- hexagonal In1 N1 Zr2 (space group P6₃/mmc), zinc at the indium position, 1 out of 8: GGA-PBEsol substitution energy 0.6 eV
- rhombohedral Hg1 Te2 Zn1 (11-20) (space group R3m), thickness t = 11.3 Å: HSE calculated direct band gap 1.526 eV
- KO3Br, (11-20) film, about 12 Å thick, with S for the outermost O: PBEsol+D3 IP 6.2 eV
- monoclinic S (elemental sulfur) (space group C2): vdW-DF-cx (remark: doubtful: it relaxed to a cell whose proportions differ from the given one's by over 8%) bulk modulus 26 GPa [experimental value: S (Fddd): bulk modulus = 7.61 GPa (298 K)]